Calculated properties

BiAlO3 [R3m] / PW91 / mean electron effective mass 0.32 electron masses
Na2LiS3 [Amm2], -2% biaxial strain in the (001) plane / RPBE / mean electron effective mass 0.32 electron masses
ordered In0.75Ga0.25P [Amm2, orthorhombic], at 6 GPa / PBE / mean electron effective mass 0.09 electron masses
ordered Mg0.5Zn0.5S0.25Te0.75 [Pm, monoclinic] / PBEsol / mean electron effective mass 0.12 electron masses
Sr2OBr2 [Cmmm, orthorhombic] / PBE / mean electron effective mass 0.33 electron masses
In2Al2S5O [C2, monoclinic], +1% uniaxial strain along [100] / PBE / mean electron effective mass 0.14 electron masses
hexagonal perovskite RbNiCl3, -1.5% biaxial strain in the (0001) plane / PBE (remark: doubtful) / mean electron effective mass 3.27 electron masses
Li2BiSbO6 [R3, rhombohedral], +1.6% biaxial strain in the (0001) plane / PBEsol / mean electron effective mass 0.43 electron masses
Li2TaPO6 [R3, rhombohedral] / revPBE / mean electron effective mass 1.10 electron masses
PbGa2O4 [Cc, monoclinic], -0.75% biaxial strain in the (001) plane / GLLB-SC / mean electron effective mass 0.96 electron masses
beta-Y2Si2O7, +2% uniaxial strain along [001] / PBEsol / mean electron effective mass 0.50 electron masses
orthorhombic SiSe2 [Ibam], -0.5% biaxial strain in the (100) plane / r2SCAN+D3(BJ) / mean electron effective mass 0.67 electron masses